First-principles data

Q: What does r2SCAN give for ScZr₃Fe₃RuSn₄ in Pm?
A: The magnetic moment is 0.00 Bohr magnetons per atom.

Q: What does r2SCAN+U give for Mg₉V₇O₁₆ in C2/m?
A: The volume per atom is 9.6 A^3/atom.

Q: What does r2SCAN give for PdB in P-3m1?
A: The volume per atom is 11.0 A^3/atom.

Task: estimate the r2SCAN result for ScNi₄P₂ in Cmmm.
Answer: theoretical band gap 0.00 eV